Simulation summary

rev-vdW-DF2 predicts that Ag3HF2 (P-3m1, no. 164) has a formation energy of -0.6 eV/atom.